First-principles data

Calculations on Mn substituting for Mo (next to 1 Mo, 4 Si, 6 Ta and 4 Zr) in Zr3Ta3Mo2Si4 (Amm2) (1 in 4) with SCAN (remark: doubtful: it includes the strain energy of another functional's geometry) yield a substitution energy E<sub>sub</sub> of 0.5 eV. Calculations on a nitrogen atom occupying an oxygen lattice site (NO) in body-centered tetragonal zinc(II) oxide (on 1 of 16 sublattice sites) with SevenNet-l3i5 (machine-learned potential) yield a substitution energy E<sub>sub</sub> of 4.2 eV. With DFT (r2SCAN), we obtain for Sc substituting for Hf in HfIr3 (Pm-3m) (1 in 8) a substitution energy E<sub>sub</sub> of 0.9 eV. Calculations on a boron atom occupying a silicon lattice site (BSi) (site 2 of 2) in GeSi<sub>3</sub>O<sub>8</sub> (P-4) (on 1 of 6 sublattice sites) with DFT (PBE) yield a substitution energy E<sub>sub</sub> of 4.0 eV.